Simulation summary

When a (001) film of Ni4ZnO5 (about 7 Å thick ({110} on the underlying cubic axes), with Co for the outermost Ni) is calculated with PBEsol+U, the magnetic moment is 0.99 μB per atom.

When intermetallic Ti2Co3NiAl10 in #38 is calculated with MACE-MPA-0 (machine-learned potential), the E_f is -0.50 eV atom⁻¹.

When PtSeTe in #156 is calculated with PET-MAD-S 1.6 (machine-learned potential) (remark: doubtful: it relaxed to a cell whose proportions differ from the given one's by over 8%), the E_f is -0.45 eV atom⁻¹.

When sodium substituting for niobium in cubic BaNbO3 (1 out of 8) is calculated with WC (remark: doubtful), the density of states within about 0.4 eV of the Fermi energy is 0.209 states/eV per atom.

We ran HSE06 on ordered SnSe0.25S0.75Te in #8 (remark: doubtful: it includes the strain energy of another functional's geometry) and found that its energy relative to the composition-weighted average of SnSTe and SnSeTe in their P21/m forms is 0.295 meV atom⁻¹.

When a (110)-oriented surface of B2 uranium arsenide (film 7.3 angstroms in thickness) is calculated with PBEsol, the ⟨d_NN⟩ is 2.925 angstrom, the z_max − z_min of the slab's atomic positions is 5.113 angstrom and the minimum distance between any two atoms is 2.856 angstrom.

We ran r2SCAN on tin substituting for aluminum in zirconium aluminum antimonide Zr5AlSb3 in #193 (1 out of 4) and found that its density of states within about 0.4 eV of the Fermi energy is 0.439 states/eV per atom.

When lithium substituting for gallium (site 4 of 4) in ordered Ga0.7Al0.3 in #2 (1 out of 28) is calculated with r2SCAN (remark: doubtful: the cells may differ in a second way, such as a distortion that only some of them made, so their differences needn't come from the stated change), the density of states within about 0.4 eV of the Fermi energy is 0.338 states/eV per atom.

We ran PBEsol on neutral ytterbium on the palladium site (site 1 of 3) in intermetallic Yb3Pd4 in #148 (supercell of 28 atoms) (remark: doubtful) and found that its density of states within about 0.4 eV of the Fermi energy is 6.923 states/eV per atom.

When Sn substituting for Sb in Sr4PSbI2 in P2/m (1 in 4) is calculated with r2SCAN, the a is 8.199 angstrom, the lattice constant b is 4.640 angstrom, the c-axis length is 8.368 angstrom, the average distance from the impurity site to the 6 nearest atoms is 3.238 angstrom and the change in cell volume per atom is 0.202 %.

When a (11-20)-oriented surface of Ta2NbCN2 in #156 (film 7.4 angstroms in thickness) is calculated with optB88-vdW, the E_vac − E_F is 4.09 eV.

We ran HSE06 on a neutral zirconium vacancy defect (site 3 of 3) in Zr5CN4 in #71 (supercell of 30 atoms) and found that its density of states within about 0.4 eV of the Fermi energy is 0.215 states/eV per atom.